Within HSE06, tellurium replacing chlorine (Te(Cl)) (1-fold site) in Ru2K4OCl10 [I4/mmm] (1/20 substitution) is found to have a substitution energy of 1.13 eV.
Within vdW-DF-cx, Si substituting for As (site 3 of 3) in Al7N2As5 [Cm] (1 in 10) (remark: doubtful: it includes the strain energy of another functional's geometry) is found to have a substitution energy of 1.71 eV.
Hafnium replacing titanium (Hf(Ti)) (site 1 of 2) in Ag3Ti4 [I4/mmm] (1/20 substitution) was studied in PBEsol, where its substitution energy equals 0.07 eV.
Iron replacing cobalt (Fe(Co)) in Co2YSiP [I4mm] (1/10 substitution) was studied in LDA (remark: doubtful: it includes the strain energy of another functional's geometry), where its substitution energy equals 0.07 eV.
Within HSE06, indium replacing titanium (In(Ti)) (site 3 of 3) in Ti3PbO7 [P2_1/m] (1/12 substitution) (remark: doubtful: it includes the strain energy of another functional's geometry) is found to have a substitution energy of 7.11 eV.
Within HSE06, Si substituting for Ga (site 3 of 5) in InGa5As4Sb2 [Pmm2] (1 in 10) is found to have a substitution energy of 1.59 eV.
Cd substituting for Ag in SrPtAgGa2 [Cmme] (1 in 6) was studied in PBEsol, where its substitution energy equals -0.05 eV.
Within r2SCAN, silicon replacing gallium (Si(Ga)) (site 5 of 6) in Ga6NP3As2 [Pm] (1/12 substitution) is found to have a substitution energy of 0.62 eV.
Gallium replacing copper (Ga(Cu)) (site 1 of 2) in kesterite-type ZnCu2GeTe4 (1/10 substitution) was studied in HSE06 (remark: doubtful: it includes the strain energy of another functional's geometry), where its substitution energy equals 1.04 eV.
Tungsten replacing titanium (W(Ti)) in Sn4CuTi [P4/mcc] (1/4 substitution) was studied in PBEsol, where its substitution energy equals 1.08 eV.
Within r²SCAN+SOC, barium replacing scandium (Ba(Sc)) (8-fold site) in Sc5Si3 [P6_3/mcm] (1/20 substitution) is found to have a substitution energy of 3.40 eV.
Palladium replacing aluminum (Pd(Al)) in AlTi3C [R-3m] (1/7 substitution) was studied in r2SCAN, where its substitution energy equals -0.10 eV.
Within r2SCAN, hydrogen replacing oxygen (H(O)) in ilmenite SnCdO3 (1/24 substitution) is found to have a substitution energy of 4.30 eV.
Oxygen replacing nitrogen (O(N)) (next to 4 Ga) in ordered Ga0.8Al0.2N [Imm2] (1/25 substitution) was studied in HSE06 (remark: doubtful: it includes the strain energy of another functional's geometry), where its substitution energy equals -0.35 eV.
Within PBEsol, silicon replacing arsenic (Si(As)) in ZnAg2AsS4 [I-4] (1/4 substitution) is found to have a substitution energy of -2.42 eV.
Within r²SCAN+rVV10, iron replacing gallium (Fe(Ga)) in Ga2AuSe4 [P-42m] (1/8 substitution) is found to have a substitution energy of 1.65 eV.
Cadmium replacing aluminum (Cd(Al)) in AlPtHfLi [F-43m] (1/8 substitution) was studied in r2SCAN, where its substitution energy equals 1.70 eV.
Indium replacing tin (In(Sn)) in SnSrTeO6 [P312] (1/6 substitution) was studied in r²SCAN+rVV10, where its substitution energy equals 2.56 eV.
Within r²SCAN+D3(BJ)-ATM, gallium replacing aluminum (Ga(Al)) in a sheet of AlAsSiS (1/12 substitution) is found to have a substitution energy of 0.50 eV.
Within vdW-DF3-opt1, Pt substituting for In in delafossite CuInO2 [R-3m] (1 in 7) is found to have a substitution energy of 3.72 eV.
Within SevenNet-0 (machine-learned potential), silicon replacing aluminum (Si(Al)) in Al2CuRh3 [P4/mmm] (1/8 substitution) is found to have a substitution energy of 0.15 eV.
Within r2SCAN, bismuth replacing tin (Bi(Sn)) in Sn2GeTe4 [P-1] (1/10 substitution) is found to have a substitution energy of 0.05 eV.
Within r²SCAN+D3(BJ)-ATM, iridium replacing aluminum (Ir(Al)) in chalcopyrite AlCuSe2 (1/10 substitution) (remark: doubtful: it includes the strain energy of another functional's geometry) is found to have a substitution energy of 3.85 eV.
Within vdW-DF-cx, iridium replacing osmium (Ir(Os)) in OsLi4H6 [R-3c] (1/4 substitution) (remark: doubtful: it includes the strain energy of another functional's geometry) is found to have a substitution energy of 0.32 eV.